DFT results

At the r2SCAN shifted to the HSE06 gap level, Sr2BiTaO6 in C2/m shows a long-wavelength refractive index of 2.17, an ion-clamped dielectric constant of 4.71, a n(589 nm) of 2.25, a birefringence Δn at long wavelengths of 0.036, a Δn(589 nm) of 0.035 and an Abbe value of 19. At the r2SCAN level, Sc2PdAl3 in #166 shows a width of the hyperbolic frequency range of 0.00 eV and an interband ε2 averaged over 800–2500 nm of 35.